With DFT-PBEsol, we obtain for Al self-diffusion along the Σ11 (113)[1-10] symmetric tilt grain boundary in fcc Al (remark: the same calculation in r2SCAN missed its lab check) a formation energy of the Al vacancy of 0.70 eV and a formation energy of the Al self-interstitial of 1.71 eV.